Calculated properties

* VCr3Ni12 [P4/mmm]: r²SCAN worst-axis resistivity scaling figure of merit ρ_0 × λ 19.9 ×10⁻¹⁶ Ω m², transport spin polarisation 27 %
* monoclinic Sc2MgAu6 [C2/m]: r²SCAN worst-axis resistivity scaling figure of merit ρ_0 × λ 20.7 ×10⁻¹⁶ Ω m²
* rhombohedral Hf4C3P [R-3m]: r²SCAN worst-axis resistivity scaling figure of merit ρ_0 × λ 126 ×10⁻¹⁶ Ω m²
* monoclinic Th2OsZn [P21/m]: r²SCAN worst-axis resistivity scaling figure of merit ρ_0 × λ 18.9 ×10⁻¹⁶ Ω m²
* orthorhombic PuGa [Immm]: r²SCAN worst-axis resistivity scaling figure of merit ρ_0 × λ 32.5 ×10⁻¹⁶ Ω m², transport spin polarisation -60 %
* tetragonal Nb6RuPd [I4/mmm]: r²SCAN worst-axis resistivity scaling figure of merit ρ_0 × λ 17.3 ×10⁻¹⁶ Ω m²
* monoclinic Ba2Ca3Ga2 [C2/m]: r²SCAN worst-axis resistivity scaling figure of merit ρ_0 × λ 235 ×10⁻¹⁶ Ω m²
* orthorhombic CaAg2TeS4 [Imma]: r²SCAN worst-axis resistivity scaling figure of merit ρ_0 × λ 816 ×10⁻¹⁶ Ω m²